Calculated properties

With r2SCAN, we obtain for substitutional Cl at the O site in a-InGaZnO with In:Ga:Zn = 5:1:6 (charge +1, as a chloride ion, with Cl bonded to Zn at 2.41 Å, Zn at 2.53 Å, In at 2.63 Å) (remark: a learned potential made the glass) a maximum harmonic wavenumber ν̃_max of the defect atoms, host held fixed of 272 cm^-1 and a Bader charge of that Cl of -0.68 e.
With ωB97X-D3(BJ), we obtain for gaseous AsCl3⁻ (doublet, anion of: arsenic trichloride) a ZPE of 0.071 eV.